Compound & Space group & System & Theory & Surface energy σ [J/m2] \\
\hline
WPt12 & Im-3 & (001) surface, 11.1 Å film & r2SCAN meta-GGA & 1.91 \\